RPA@PBEsol run on MoFeCoGe [F4̄3m, No. 216] (remark: doubtful: it includes the strain energy of another functional's geometry) finished: energy of formation = 0.0 eV/atom